Calculated properties

sodium aluminum tantalum oxide (NaAl2TaO6) in R-3 by BEEF-vdW (remark: doubtful) => hole mass (harmonic mean over directions) 2.603 m_e
PPbF7 in P-1 by rVV10 (remark: doubtful) => hole mass (harmonic mean over directions) 3.579 m_e
defect chalcopyrite CdAl2Se4 by PBEsol (remark: doubtful) => hole mass (harmonic mean over directions) 0.393 m_e
intermetallic Cs2MgPb in Cmcm by r2SCAN (remark: doubtful) => hole mass (harmonic mean over directions) 0.947 m_e
ordered CsCuCdSe1.5S0.5 in Cm, +0.75% [100] uniaxial strain by r2SCAN => hole mass (harmonic mean over directions) 1.357 m_e, energy relative to the unstrained cell 0.117 meV/atom, uniaxial stress, positive in tension 0.165 GPa
C4H4Br2 in P-1, keeping the C4H4I2 lattice by HSE06+D3 (remark: doubtful) => hole mass (harmonic mean over directions) 4.007 m_e
CdI2-type HfSe2, +3% [0001] uniaxial strain by optB88-vdW => hole mass (harmonic mean over directions) 0.258 m_e, energy relative to the unstrained cell 2.772 meV/atom, uniaxial stress, positive in tension 1.051 GPa
CaMgYTaO6 in F-43m by rMS-RPBEl => hole mass (harmonic mean over directions) 1.143 m_e